Simulation summary

SnAgAu2 [P-6m2] / PET-OMAD-S (machine-learned potential) / lowest optical phonon at the zone centre (negative if imaginary): 78.37 cm⁻¹
GeSi4C5 [I-4], uniaxially strained by -2% along [110] / LDA / volume: 10.2 Å³/atom
ZrHf3C3O [Pmmm] / MACE-MPA-0 (machine-learned potential) (remark: without LO-TO splitting) / highest zone-center phonon: 585 cm-1
ZrMg2O4 [Imma], uniaxially strained by +1% along [010] / rigid-ion Morse (force field) / energy relative to the unstrained cell: 0.834 meV/atom / uniaxial stress, positive in tension: 2.215 GPa
Nb3AsP2 [Cm], Cm atomic arrangement with 50% mixed pairs / LDA (remark: doubtful: it includes the strain energy of another functional's geometry) / formation energy: -0.99 eV/atom
Al5InN6 [P3m1], P = 5 GPa / CHGNet 0.3.0+D3(BJ) (machine-learned potential) / volume: 10.9 Å³/atom
Pb3SeO6 [P2_1/m] / rev-vdW-DF2 / electron effective mass: 1.13 m_e
PdPt3Ge2Si2 [Pm], P = 2 GPa / PW91 / density of states within about 0.2 eV of the Fermi level: 0.257 states/eV per atom
CoNiSi2 [Pmm2] / r2SCAN / density of states within about 0.2 eV of the Fermi level: 0.240 states/eV per atom / mean Fermi velocity: 5.252 10⁵ m/s / spin polarisation near the Fermi level: -27.55 % / largest spin moment on one atom: 0.538 μB
ZnSnO2 [P4mm] / PBE+D3(BJ) / lowest optical phonon at the zone centre (negative if imaginary): 144.5 cm⁻¹ / mean electronic relative permittivity: 6.168 / long-wavelength refractive index (mean over directions): 2.483
In5GaSe5S [P3m1], -1.5% uniaxial strain along [1-100] / PBE+D3(BJ) / hole mass (harmonic mean over directions): 0.127 m_e / energy relative to the unstrained cell: 1.125 meV/atom / uniaxial stress, positive in tension: -0.854 GPa
MgLi5P [P4/mmm] / PBE / density of states within about 0.2 eV of the Fermi level: 0.316 states/eV per atom